DFT results

Formula; Space group; Case; Theory; Remark; Result
reaction MoH2Cp2* + H* → MoHCp2* + H2* on Mo(110) precovered with 11.4 H per nm²; -; 1.75 nm² of surface per periodic cell; RPBE//rev-vdW-DF2; "the barrier may be far too high, as the path may not begin at the reactant's lowest pose; the clean surface's value is doubtful; the clean surface's cell may differ in width"; ΔΔE_TS (covered − clean, each vs. gas phase) 1.37 eV
rhodium aluminide (RhAl); Pm-3m; F_{i} defect, lowest-energy site, F coordinated by 2 Al, relative to gas-phase F2; RPBE on rescaled r2SCAN geometries; not checked against measurements; "solution energy without ZPE correction 1.13 eV; zero-point-corrected dissolution energy (zero-point term from r²SCAN) 1.17 eV"